Calculated properties

Q: What does r²SCAN give for Mnᵢ migration in c-BN (path: the lowest for long-range travel, charge +2) (remark: a change of spin could lower the barrier; a rival form or path lies close; not checked against measurements)?
A: The volume of migration, defined as +∂E_m/∂p is 1.7 Å^3, the biaxial strain sensitivity of the activation energy for migration, (001) plane, tension positive, signed minimum over orientations is -89 meV/%, the rate of change of the diffusion barrier with equibiaxial tensile strain in the (001) plane, highest value over orientations is -16 meV/%, the (∂E_m/∂ε)_min over orientations, uniaxial stress along [110], tension positive is -180 meV/% and the maximum strain derivative of the migration barrier over orientations, uniaxial stress along [110] (tensile strain positive) is 164 meV/%.

Task: estimate the r²SCAN result for a gallium–boron defect pair (GaMg–BMg) in B1 MgO (charge 0, atom: Ga with 4 O at 1.87 to 2.42 Å and 1 B at 1.91 Å, part of the defect).
Answer: QTAIM atomic charge of Ga in the ground state 1.21 e

Task: estimate the r²SCAN ΔSCF on r²SCAN+rVV10 geometries result for a C atom (in C4H13MoN2O; bonded to 3 H and N; one of 4 alike) of the adsorbed product of the step O-Mo(NMe2)3* + H2O → O-Mo(NMe2)2(OH)* + HNMe2 (earlier: Mo(NMe2)4 binds at O-H and loses NMe2 as HNMe2) on α-cristobalite SiO2(101) with 4.9 single silanols per nm² (coverage 0.61 per nm²) (remark: not checked against measurements; not fully relaxed in its magnetic state; the product may have lower forms).
Answer: C 1s binding energy shift with respect to C bonded to 3 H and N in vapour-phase Mo(NMe2)4 0.42 eV, initial-state part of the C 1s shift (relative to C bonded to 3 H and N in gaseous Mo(NMe2)4) 0.85 eV and final-state (screening) part of the C 1s shift (relative to C bonded to 3 H and N in gaseous Mo(NMe2)4) -0.43 eV

Task: estimate the r²SCAN result for an O atom (bonded to 3 Ga; 3.06 Å from the defect) at an O vacancy (charge 0; the missing O was bonded to 3 Ga; nearest metals Ga at 1.6 Å, Ga at 1.8 Å, Ga at 2.1 Å, Ga at 3.1 Å and Ga at 3.3 Å) in amorphous Ga₂O₃ (remark: not checked against measurements; a learned potential made the glass; with the core hole its sign may differ).
Answer: O 1s binding energy shift in the initial-state approximation, relative to the O mean in the pristine film -0.85 eV and initial-state chemical shift of the O 1s XPS binding energy from the same atom's defect-free value -0.24 eV

Q: What does DD-PBE0 on HSE06 geometries give for a hafnium–germanium defect pair (HfAl–GeAl) in α-Al₂O₃ (charge +1, spin 1/2, about C3 symmetry, nucleus: Al with 6 O at 1.81 to 2.03 Å, 3.77 Å from the atom with the most spin, mean of 3 alike) (remark: this charge is never the stable one; the isotropic part lacks core polarization)?
A: The isotropic component of the aluminum-27 hyperfine interaction is 7.09 MHz and the b(²⁷Al) = (A_∥ − A_iso)/2 is 0.89 MHz.

Q: What does harmonic transition-state theory on r²SCAN+rVV10//rev-vdW-DF2 give for the dissociation of SiFI₃* into SiFI₂* and I* on the Si-terminated HfSi(210) surface (lattice parameters b < c < a) (remark: the same calculation in rev-vdW-DF2 missed its lab check on barriers; it probably has a faster way to split; no saddle, as the path falls straight to the products)?
A: The lg(k_rev/s⁻¹) at 300 °C, site-normalised, unit coverages is 4.0 and the base-10 logarithm of the reactive sticking coefficient at 300 °C is 0.0.

Task: estimate the DD-PBE0 on HSE06 geometries result for a lanthanum–carbon defect pair (LaHf–CO) in ordered Hf₀.₅Zr₀.₅O₂ (Pc) (polar orthorhombic phase, Hf and Zr in alternate (001) planes, charge 0, spin 1/2, on the O site with 2 Hf and 2 Zr at a mean 2.19 Å, about C1 symmetry, nucleus: O with 2 Hf at 2.13 to 2.24 Å and 2 Zr at 2.17 to 2.41 Å, 2.55 Å from the atom with the most spin) (remark: this charge is never the stable one).
Answer: ¹⁷O isotropic hyperfine coupling constant -16.9 MHz, anisotropic ¹⁷O hyperfine coupling constant b (A∥ = a + 2b) -6.97 MHz, ¹⁷O NQCC -1.09 MHz and Voronoi spin population of the atom 0.044 electrons

Task: estimate the transition-state theory with Eckart tunneling on r²SCAN-D4//ωB97X-D3(BJ) result for the gas-phase reaction MoH2Cp2 + SiH(NH2)3 → MoH3Cp + Si(NH2)3(cyclo[CHCHCHCHCH]) (second reactant: a molecular model of a hydride on nitride; surface modeled: silicon nitride) (remark: not checked against measurements; another of the model's groups binds in the highest saddle, which may lie too low; needs a change of spin, so may be far slower).
Answer: log10 of the high-pressure-limit rate constant (cm³ molecule⁻¹ s⁻¹) for the singlet pathway at 100 °C -47.2, log10 of the high-pressure-limit rate constant (cm³ molecule⁻¹ s⁻¹) for the singlet pathway at 200 °C -38.5, log10 of the high-pressure-limit rate constant (cm³ molecule⁻¹ s⁻¹) for the singlet pathway at 300 °C -34.0 and log10 of the high-pressure-limit rate constant (cm³ molecule⁻¹ s⁻¹) for the singlet pathway at 400 °C -31.3

Task: estimate the r²SCAN on HSE06 geometries result for Ag on Ga's site in wurtzite GaN (P63mc) (charge +1, spin 3/2, about C3v symmetry, nucleus: N with 3 Ga at 1.95 to 1.96 Å and 1 Ag at 2.14 Å, 2.14 Å from the atom with the most spin, mean of 4 alike) (remark: in a test radical the isotropic part was over 25% off the all-electron value).
Answer: isotropic hyperfine parameter A_iso of ¹⁴N 12.0 MHz and ¹⁴N dipolar HFCC A_dip (A∥ = A_iso + 2A_dip) 6.42 MHz

Q: What does HSE06 give for iron replacing hafnium (FeHf) in monoclinic HfO₂ (remark: this method missed its lab check on levels)?
A: The FWHM at room temperature of the luminescence from hole capture by a centre of charge -2 is 0.65 eV.

Task: estimate the LAK on r²SCAN geometries result for a Ga atom (bonded to 4 O at 1.85 to 1.90 Å) in a-In-Ga-O (cation ratio In:Ga = 1:2) (pristine structure from quench run 5) (remark: such values missed their lab check; a learned potential made the glass).
Answer: ⁷¹Ga quadrupolar coupling constant C_Q 16.1 MHz

Q: What does harmonic transition-state theory on r²SCAN+rVV10//rev-vdW-DF2 give for Al(CH₃CH(CH₂)CH₃)2(Cp)* → Al(CH₃CH(CH₂)CH₃)2* + (Cp)* on the Al/Ru-terminated RuAl(110) surface (remark: the same calculation in rev-vdW-DF2 missed its lab check on barriers; the slab's lower magnetic state isn't used)?
A: The lg(k_rev/s⁻¹) at 300 °C, site-normalised, unit coverages is 6.4 and the base-10 logarithm of the reactive sticking coefficient at 300 °C is 0.0.

Q: What does transition-state theory on r²SCAN+rVV10 give for the reaction Si-O + HCl → Si-Cl + H-O of one molecule with one Si-O bond in a-SiO_x with x = 1.5 (simulation cell: Si₄₄O₆₆) (for a single 1.66 Å bond selected for its low transition-state energy, attacked Si coordinated by 2 O and 2 Si, leaving O by 2 Si, Si–O–Si angle 145°) (remark: not checked against measurements; the glass is a bond-switching model; rough, as the saddle's unstable mode wasn't resolved; no tunnelling or back reaction)?
A: The log10 of the pre-exponential factor in s⁻¹ at 25 °C, including the zero-point contribution is 11.3, the log10 of the rate constant in s⁻¹ from the pre-reaction complex at 400 °C is 6.9, the log₁₀ of the pseudo-first-order rate constant per bond in s⁻¹, in equilibrium with gas at 1 bar and 400 °C is 2.9, the log10 of the pre-exponential factor in s⁻¹ at 400 °C, including the zero-point contribution is 11.8, the log10 of the rate constant in s⁻¹ from the pre-reaction complex at 900 °C is 9.2 and the log₁₀ of the pseudo-first-order rate constant per bond in s⁻¹, in equilibrium with gas at 1 bar and 900 °C is 4.1.

Q: What does r²SCAN give for tetragonal P42/nmc HfO₂ with Al and Mo substituting 12.5% and 6.25% of the cations, respectively (no applied stress, one SQS realization with cell contents Hf₂₆Al₄Mo₂O₆₄) (remark: the same calculation in r2SCAN+rVV10 missed its lab check; the tetragonal cell is distorted, and is tetragonal only on average)?
A: The energy above the polar orthorhombic phase (Pca2_1) is -36.8 meV per formula unit.

Q: What does HISS give for zinc replacing silicon (ZnSi) in 4H-SiC (P6₃mc) (Si(h) site, total magnetization 1 μ_B (q = -1) and 0 μ_B (q = -2)) (remark: such values missed their lab check)?
A: The lattice relaxation energy in charge state -1, starting from the relaxed structure of charge state -2 is 0.44 eV, the Huang–Rhys factor for lattice relaxation after the charge-state change -2 → -1, evaluated in charge state -1 is 8.8, the 1D effective phonon energy ħΩ, charge -1, -1/-2 CCD is 43 meV, the lattice relaxation energy in charge state -2, starting from the relaxed structure of charge state -1 is 0.53 eV, the Huang–Rhys factor for lattice relaxation after the charge-state change -1 → -2, evaluated in charge state -2 is 9.3 and the 1D effective phonon energy ħΩ, charge -2, -1/-2 CCD is 52 meV.

Q: What does r²SCAN+rVV10 give for an O vacancy near the interface between amorphous HfO₂ and monolayer WSe₂, HfO₂ on top (6.3 Å from interface 1 in a-HfO₂, coordinated by 3 Hf) (remark: one site in one model; one charge is only metastable; the glass itself may hold the carrier; the same calculation in HSE06 missed its lab check)?
A: The ε(+1/0) − E_VBM (monolayer WSe₂) is 1.88 eV.

Task: estimate the binary-encounter-Bethe (BEB) theory on G0W0 levels//ωB97X-D3(BJ) result for gaseous GaMe2Et (name: ethyldimethylgallium) (remark: not checked against measurements).
Answer: electron energy at the ionization cross section maximum 72 eV

Q: What does RPBE//r²SCAN+rVV10 give for the reaction SiH2(NEt2)2 → SiH2(NEt2)* + NEt2* (dissociative adsorption) on Ge(100)-p(2×2) with tilted dimers and no adsorbates (cell cross-section 1.28 nm² parallel to the surface) (remark: r2SCAN+rVV10 missed its lab check on barriers; crowded by its periodic images)?
A: The activation energy with respect to the adsorbed reactant is 0.47 eV, the ΔE‡ measured from the infinitely separated reactants is 1.03 eV, the backward reaction barrier is 0.39 eV and the effective energy barrier (largest climb from any state to any later state on the path) is 1.03 eV.

Task: estimate the ωB97M-V/SMD//B3LYP-D4 with 12 explicit outer waters result for the exchange reaction C₂H₅NO₂ + [Ge(C₂H₄NO₂)(OH)₄]⁻ ⇌ H₂O + [Ge(C₂H₄NO₂)₂(OH)₃]⁻ in aq. solution (ligand, in any protonation state: glycinate) (remark: not checked against measurements, and ωB97M-V/SMD's mean absolute error on binding constants is 2.5 log units).
Answer: log K value for the reaction at 25 °C -3.2 and standard Gibbs free energy of reaction at 25 °C 18.1 kJ/mol

Task: estimate the r²SCAN+rVV10 result for a wurtzite AlN(0001) capacitor with short-circuited Ag(001) electrodes (thickness = 8 cation planes, misfit strain applied to the fcc Ag electrodes, abrupt interfaces and a single domain assumed) (remark: not checked against measurements; the electrode is strained by up to 7.0%; an electrode reconstructed).
Answer: out-of-plane polarization ratio P_mid-film/P_bulk 97 %

Task: estimate the HSE06 result for a lithium–copper defect pair (LiZn–CuZn) in wurtzite ZnO (P6₃mc) (charge 0, spin 1, about Cs symmetry, nucleus: Cu with 4 O at 1.85 to 1.92 Å, part of the defect and with the most spin) (remark: transition-metal guests' couplings missed their lab check; the orbital term is left out, and may be large).
Answer: ⁶³Cu anisotropic hyperfine constant b (A∥ = a + 2b) -42.2 MHz

Q: What does a collision-limit estimate on ωB97M-V//PBE0-D3(BJ) give for the gas-phase reaction TaCl4(Me-amd) → TaCl3(Me-amd) + Cl (Me-amd: N,N'-dimethylacetamidinato) (remark: not checked against measurements)?
A: The maximum possible log10 k∞ at 200 °C, k∞ in s⁻¹ is -23.0.

Task: estimate the B3LYP-D4/C-PCM with no outer waters result for [Mg(C₆H₆O₇)(H₂O)₃](aq) (octahedral, singlet, ligand bound by 1 alcohol OH and 2 carboxyl O, protonated at carboxyl O and coordinated alcohol O; ligand, in any protonation state: citrate).
Answer: oxygen–hydrogen bond length for the most positive hydrogen 0.970 Å, zero-point energy 533.8 kJ/mol and CN_Mg 6

Task: estimate the PBEsol result for Cu in place of Ni at the NiAl(110)/Ta(110) (bcc) coincidence interface (Γ = 1/0.70 atoms/nm², 2:3 interface supercell, twisted by 0°, Ta lattice strained 0.1% and 0.1%) (remark: the same calculation in r2SCAN missed its lab check; an idealized interface, with no sites tried inside the Ta; the conductor would break within itself first).
Answer: Rice-Wang change in cleavage work per impurity atom (negative when embrittling), impurity left on the Ta side of the cleaved interface 0.54 eV

Q: What does rev-vdW-DF2 give for the elementary step C₂H₂* + O* → CHC* + OH* on Ir(100) (remark: not checked against measurements)?
A: The reaction energy with each species adsorbed separately is 0.18 eV.

Task: estimate the HSE06-D3(BJ)//r²SCAN+rVV10 result for the ligand transfer F* + TaCl5 → Cl* + TaFCl4, which hands Cl to a top Li atom (originally bonded to 5 F) on LiF (100) (simulation cell with a 1.18 nm² cross-section parallel to the surface) (remark: r2SCAN+rVV10 missed its lab check on barriers; a higher saddle may lie on the way; a lower path may exist; the saddle may be that of another motion).
Answer: reaction barrier with respect to the adsorbed reactant 0.86 eV, relative energy of the transition state, with the separated reactants as zero -0.89 eV, E_a,rev (from the adsorbed products) 0.69 eV and overall barrier including desorption (largest rise from any state to a later one) 1.65 eV

Q: What does HSE06-D3(BJ) on r²SCAN+rVV10 geometries give for one H₂S molecule on suspended graphene containing a single-ring six-atom hole (fragments chemisorbed after dissociation) (remark: one such state, which may not be the lowest)?
A: The max. antiparallel local moment (PAW sphere, absolute value) is 0.55 μB and the max. local moment magnitude (PAW sphere) is 0.55 μB.

Q: What does RPBE//rev-vdW-DF2 give for the dissociation of adsorbed Rh(PF₃) into adsorbed Rh and adsorbed PF₃ on the Rh(111) surface at an initial phosphorus coverage of 6.0 atoms/nm² (1.01 nm² of surface per periodic cell) (remark: this method puts whole depositions too far uphill; the surface itself rearranges)?
A: The reaction energy with each species adsorbed separately is 0.44 eV.

Q: What does r²SCAN+rVV10 give for (Sr, Nb):ZrO₂, antipolar orthorhombic Pbca, Sr/(all cations) = 6.25%, Nb/(all cations) = 12.5% (no applied stress, one SQS realization with cell contents Zr₂₆Nb₄Sr₂O₆₄) (remark: not checked against measurements)?
A: The energy above the polar orthorhombic phase (Pca2_1) is -11.2 meV per formula unit.

Q: What does DD-RSH-CAM give for phosphorus replacing magnesium (PMg) in ordered Mg₀.₁₂₅Zn₀.₈₇₅Se (F4̄3m) (ordered alloy)?
A: The zero-phonon line for hole capture in charge state 0 is 2.02 eV, the Franck–Condon shift for hole capture at charge 0 is 0.91 eV, the average phonon energy for hole capture in charge state 0 is 11 meV, the Huang–Rhys factor S (lower bound, hole capture, q = 0) is 79.6, the classical activation barrier to radiationless hole capture at a centre of charge 0 is 0.34 eV and the peak emission energy E_em for hole capture at charge 0 (if radiative) is 1.11 eV.

Q: What does optB88-vdW//rev-vdW-DF2 give for the reaction Zr(CH3)2* → Zr(CH3)* + CH3* on Si-terminated ZrSi2(021) (axes c < a < b) (remark: the same calculation in rev-vdW-DF2 missed its lab check; the barrier may be too low, as DFT didn't follow the whole path)?
A: The E_a from the adsorbed reactant is 0.24 eV.

Task: estimate the HSE06 result for interstitial silicon (Siᵢ) in rock-salt PbSe (Fm3̄m) (remark: a lower state may be missing; spin-orbit coupling matters here, and is left out; this method missed its lab check).
Answer: transition level (4+/2+) above E_v 0.48 eV and transition level (4+/2+) below E_c 0.24 eV